Formula, Symmetry, Case, Functional, Result
GeTe, R3m, "polar rhombohedral structure, in shear on (01-1-1) along [10-11], other stresses relaxed", r2SCAN, effective elastic constant of the slowest sound wave at shear strain γ = 3.9% 3.6 GPa
AlCTi2, P63/mmc, "MAX phase, shear system (0001)[2-1-10], all other stress components held at zero", r2SCAN, effective elastic constant of the slowest sound wave at shear strain γ = 12.2% 32.2 GPa